First-principles data

perovskite strontium hafnium sulfide (space group Pnma), Co dopant on a Hf site (CoHf) by r²SCAN with HSE06 band edges => no-phonon line energy for electron trapping by the defect in charge state -1 1.61 eV, reorganization energy for electron capture by the q = -1 defect 0.41 eV, mean energy of the phonons coupled to electron capture by a center of charge -1 36 meV, lower-bound Huang-Rhys factor for capture of an electron by the defect with charge -1 11.5, classical electron capture barrier ΔEb (initial charge -1) 0.88 eV, free-to-bound emission peak (radiative electron capture, initial q = -1) 1.20 eV
(021) ScSe5 surface (space group Cmcm), Se termination above Se, Sc, Se and Se by r²SCAN+rVV10 => γ_surf 0.36 J m⁻²